First-principles data

WRu3Al2 [P4/mmm, no. 123]; hybrid DFT (HSE06); average DOS within approximately ±0.2 eV of the Fermi level: 0.283 states/eV per atom; VRH shear modulus G: 129.9 GPa; E_VRH: 331.9 GPa; elastic constant C11: 387.6 GPa; elastic constant C12: 175.6 GPa; elastic constant C13: 169.2 GPa
AgSn2 [I4/mcm, no. 140]; HISS; mean atomic volume: 23.7 Å^3/atom
HfZrZnIn [I4/mmm, no. 139], under 10 GPa pressure; PET-MAD-S 1.6 (machine-learned potential); lowest zone-centre optic mode frequency (negative when imaginary): 99.89 cm-1
Mn7Pd [Im-3m, no. 229]; HSEsol; calculated electronic band gap: 0.00 eV
FrCsAgGaCl6 [F-43m, no. 216]; DFT (r2SCAN); mean atomic volume: 27.4 Å^3/atom
Co4AlIn2Ge [Pmmm, no. 47]; DFT (r2SCAN); average distance from In to its 14 nearest neighbors: 2.767 Å
PtNi2Al [I-4m2, no. 119]; hybrid DFT (HSE06); calculated electronic band gap: 0.00 eV
SrPb2F6 [Immm, no. 71]; hybrid DFT (HSE06); calculated electronic band gap: 5.86 eV